Simulation summary

compound  symmetry  theory  energy of formation [eV/atom]
monoclinic MnFeNi  Cm  PBE  0.04
spinel Sn₃N₄  -  PET-OMat-S (machine-learned potential)  0.15